DFT results

Sc2Au4ZnGa (R-3m); PET-OMat-S (machine-learned potential); C44: 13.41 GPa; Poisson's ratio (Voigt–Reuss–Hill average): 0.432; longitudinal sound velocity vl (polycrystalline): 3.282 km s⁻¹; polycrystalline transverse sound velocity: 1.136 km s⁻¹; Debye temperature from elastic constants: 146.7 K